Simulation summary

NiAl (space group Pm-3m), step along [011] on the Al-ended (100) surface, unreconstructed, one layer high, from the vicinal (5 -1 1) surface with terraces 10.1 Å wide, third lowest-energy edge termination in PBEsol at midway chemical potentials, whose least coordinated atom is Al with 4 neighbours, with 1 more Al atom per period than the crystal and its terraces would have by RPBE on rescaled PBEsol geometries (remark: the same calculation in r2SCAN+rVV10 missed its lab check) => step energy per repeat unit at the midpoint of the pure-element chemical potential limits 1169 meV, E_step per unit length (μ midway between the pure-element limits) 283.5 meV/Å, formation energy per step period at the chemical potential of elemental nickel 1813 meV, formation energy per step period at the chemical potential of elemental aluminum 525 meV
gaseous Lu(OH)⁺, doublet, cation of: hydroxolutetium by ωB97X-D3(BJ) => Lu Hirshfeld charge 1.17 e, Hirshfeld (stockholder) charge of coordinated OH -0.17 e, unpaired spin population on lutetium from Hirshfeld analysis 0.98, Hirshfeld ρs(OH ligand) 0.02
the reaction HI* + Cl* → HCl* + I* on Ru(0001) precovered with 7.9 Cl per nm², 1.02 nm² cell by RPBE//rev-vdW-DF2 (remark: the barrier may be too high, as the path starts above the reactants' lowest state) => activation energy of the reverse reaction from the separately adsorbed products 2.07 eV
intermediate formed when HfF₄ undergoes gas-phase ligand exchange with Al(CH₃)₂Cl to yield HfClF₃ and Al(CH₃)₂F, singlet state, after bond formation but before bond cleavage by r2SCAN-D4//ωB97X-D3(BJ) (remark: not checked against measurements) => ΔH_298 with respect to the isolated reactants -115.9 kJ mol⁻¹
splitting of chemisorbed CH₃C(CH₂)N into adsorbed CH₃CCH₂ and a nitrogen adatom on Al-terminated θ-CuAl₂(001) by optB88-vdW//rev-vdW-DF2 (remark: the same calculation in rev-vdW-DF2 missed its lab check) => activation barrier relative to the adsorbed reactant 0.97 eV
amorphous phase of In-Ga-Zn-O with 1:4:1 cation stoichiometry, Ga atom (neighbours O at 1.86, 1.90, 1.94 and 2.10 Å; H at 1.67 Å; nearest metal Ga at 2.99 Å; 1.67 Å from the defect) at an O vacancy holding two H (charge +2; as one H on metal and a hydroxyl; the missing O was bonded to 1 In and 2 Ga; nearest metals Ga at 1.6 Å, Ga at 2.0 Å, In at 2.6 Å, Ga at 3.2 Å and Ga at 3.3 Å) by r2SCAN ΔSCF (remark: not checked against measurements; a learned potential made the glass; without the cell's charged background, about 0.2 eV higher per unit of positive charge) => Ga 2p core-level shift (CLS) from the mean Ga binding energy in the pristine film -0.02 eV
gas-phase dissociative electron attachment e⁻ + CrO2H(OiPr) → CrO2H + OiPr⁻ by r2SCAN-D4//ωB97X-D3(BJ) (remark: not checked against measurements; the double hybrid and the other functionals disagree) => thermodynamic threshold energy at 0 K 2.27 eV
gaseous In(allyl)Me⁺, singlet, cation of: (allyl)(methyl)indium by ωB97X-D3(BJ) => shortest central atom–ligand distance d(In–C) 2.085 Å, longest In(center)–C(ligand) distance 3.602 Å, C-In-allyl angle 146 degrees
the reaction Rh(C2H4)2* → Rh(C2H4)* + C2H4* on Rh(211) by optB88-vdW//rev-vdW-DF2 (remark: this method puts whole depositions too far uphill; a pose with a barely broken bond is lower) => ΔE of reaction with adsorbates at infinite separation -0.40 eV
amorphous In2O3, In atom (with a share of the trapped electrons; neighbours O at 2.14, 2.22, 2.23, 2.25 and 2.32 Å; nearest metal In at 2.94 Å; 2.48 Å from the defect) at interstitial H (charge -1; as a hydroxyl; nearest metals In at 2.5 Å, In at 2.5 Å, In at 2.6 Å, In at 2.8 Å and In at 2.8 Å) by DFT-r2SCAN (remark: such values missed their lab check, which had only other elements; a learned potential made the glass; it may ionize in a larger cell; metals trap two of the electrons, and in HSE06 such forms are almost never as stable as charge +1; includes a lasting rearrangement of the glass) => ¹¹⁵In quadrupolar coupling constant C_Q 190 MHz, EFG asymmetry parameter η 0.02
Mo segregated at the Σ5 (310)[001] symmetric tilt grain boundary in fcc Ir, A = 0.94 nm² per solute by DFT-PBEsol (remark: only its sign in r2SCAN was checked against measurements) => solute-induced change in the work of separation per solute atom in the Rice-Wang model, lowest-energy site on either fracture surface (negative = embrittling) 0.03 eV
BN (space group F-43m), Cl on N's site by r2SCAN with HSE06 band edges => most positive stable charge 2 e
Ge-alloyed polar Pca2₁ Hf₀.₅Zr₀.₅O₂ with Ge on 6.25% of cation sites, +1% biaxially strained (001) film, disorder represented by a single Hf₁₅Zr₁₅Ge₂O₆₄ SQS, concerted polarization flip via Pbcm as the oxygens pass between cations from one side of their plane to the other by DFT-r2SCAN (remark: the same calculation in r2SCAN+rVV10 missed its lab check; real films switch at far lower fields) => intrinsic switching field from the maximum slope of the energy path, forward 20.8 MV/cm, intrinsic switching field from the maximum slope of the energy path, backward 20.8 MV/cm
In₃AlAs₄ (space group #215), B_{As}, alloy with an ordered atomic arrangement by DFT-HSE06 (remark: spin-orbit coupling matters here, and is left out) => trap level Et − Ev (−/2−) 0.43 eV, trap depth Ec − Et (−/2−) 0.60 eV
hydroxylated monoclinic ZrO₂ (1̄11) surface with a bridging OH density of 4.5 nm⁻², reaction O-H* + Ru(EtCp)2 → O-Ru(EtCp)* + EtCpH (Ru(EtCp)2 = bis(ethylcyclopentadienyl)ruthenium) at a full inhibitor layer of (dimethylamino)trimethylsilane (bound by SiMe3(NMe2) + H* → SiC3H9* + C2H7N; 3.0 per nm²), 1.33 nm² supercell, gas pressure 10 Pa by transition-state theory on optB88-vdW//r2SCAN+rVV10 (remark: not checked against measurements; from a constrained structure, not a true saddle; with estimated vibrations) => Arrhenius activation energy for reaction from the adsorbed state (250 °C) 5.82 eV, log10 of the surface reaction rate constant relative to the adsorbed state, k in s⁻¹, T = 250 °C -43.6, log10 of the reaction probability per impingement at T = 250 °C -55.6
low-density amorphous InGaZnO₄ (5.24 g/cm³), O atom (neighbours Ga at 1.89 Å (which has 4 O), Zn at 1.89 Å (2 O), Zn at 1.97 Å (4 O); 3.33 Å from the defect) at an O vacancy (charge +1; the missing O was bonded to 2 In and 1 Zn; nearest metals Zn at 1.9 Å, In at 2.3 Å, In at 2.5 Å, Ga at 3.1 Å and Ga at 3.8 Å) by DFT-r2SCAN (remark: a learned potential made the glass; this form is never the stable one in HSE06) => s-projected atomic spin population (PAW sphere) 0.006 electrons, spin-up minus spin-down p occupancy of the atom's PAW sphere 0.040 electrons